Calculated properties

tetragonal Sc₄Ga₂N (space group I4/mmm) | PBEsol | density ρ: 4.351 g/cm³ | mean nearest-neighbor separation: 2.373 Å | lattice parameter a: 4.260 Å | c-axis lattice parameter: 14.02 Å | Sc-site bond distance averaged over the first neighbor shell: 2.191 Å
ilmenite-type ZnSiO₃ (space group R3̄), -0.75% axial strain in the [11̄00] direction | MS1 | calculated electronic band gap: 4.3 eV
hexagonal CdSnS₂ (space group P6₃mc) | TASK | hole eff. mass (directional harmonic avg.): 0.980 m_e
CdI2-type HfTe₂, at 1.5 GPa | r2SCAN+D3(BJ) | relative volume change: -5.096 %